Experiment gives BN (zincblende, F-43m) a density of 3.45 g/cm³ (experimental, not X-ray) and a cohesive energy of 6.8 eV per atom. BN in Immm was studied in r²SCAN+rVV10, where its ρ equals 2.97 g/cc, its energy above the lowest-energy combination of other phases equals 178 meV per atom and its E_coh per atom equals 6.78 eV per atom.

In experiments on Pb2V2O7 (chervetite, P21/c), the density is 6.49 g/cm³. Within r²SCAN+rVV10, lead(II) pyrovanadate in #2 is found to have a ρ of 6.97 g/cc, an energy above the lowest-energy combination of other phases of 23 meV per atom and an E_coh per atom of 5.47 eV per atom.

Within r²SCAN+rVV10, cesium hexachlorotungstate(IV) in #139 is found to have a ρ of 4.17 g/cc, an energy above the lowest-energy combination of other phases of -55 meV per atom and an E_coh per atom of 3.76 eV per atom.

In experiments on BiCl3 (Pna21), the density is 4.75 g/cm³ (printed as specific gravity). Within r²SCAN+D4, BiCl3 in Cmcm is found to have a ρ of 5.16 g/cc.

In experiments on SnCl2 (Pnma), the cohesive energy is 3.13 eV per atom (heats of formation). In experiments on SnCl2 (phase not stated), the density is 3.95 g/cm³ (orthorhombic). Within r²SCAN+rVV10, SnCl2 in P-3m1 (no spin) is found to have a ρ of 3.55 g/cc and an E_coh per atom of 3.15 eV per atom.

ErCCl in #12 was studied in r2SCAN, where its ρ equals 6.00 g/cc, its energy above the lowest-energy combination of other phases equals 39 meV per atom and its density of states at the Fermi level equals 0.22 per eV per atom.

Within r2SCAN, Ba2Ge in Pnma is found to have a ρ of 4.92 g/cc, an energy above the lowest-energy combination of other phases of -67 meV per atom and an E_coh per atom of 3.29 eV per atom.

K₂Sn₂Ge₂O₇ in #164 was studied in r2SCAN, where its ρ equals 4.30 g/cc, its energy above the lowest-energy combination of other phases equals -43 meV per atom and its E_coh per atom equals 4.58 eV per atom.

ScHfN₂ in #141 was studied in PBEsol, where its ρ equals 9.31 g/cc and its density of states at the Fermi level equals 0.22 per eV per atom.

Within PBEsol, tricesium phosphate in #8 is found to have a ρ of 4.69 g/cc.

Li₂MgSnTe₄ in #31 was studied in r²SCAN+rVV10, where its ρ equals 4.25 g/cc and its E_coh per atom equals 3.06 eV per atom.

Li₂ZnF₄ in #12 was studied in rev-vdW-DF2, where its ρ equals 3.15 g/cc and its energy above the lowest-energy combination of other phases equals 18 meV per atom.